Simulation summary

Crystal, Space group, Functional, Remark, Mixing energy relative to HgZn3Te4 and HgCd3Te4 in the Pmm2 structure [meV per atom]
ordered Hg0.25Zn0.25Cd0.5Te, Pmm2, WC, doubtful: it includes the strain energy of another functional's geometry, 4.551
ordered Hg0.25Zn0.5Cd0.25Te, Pm, r²SCAN-L, doubtful: it includes the strain energy of another functional's geometry, 2.764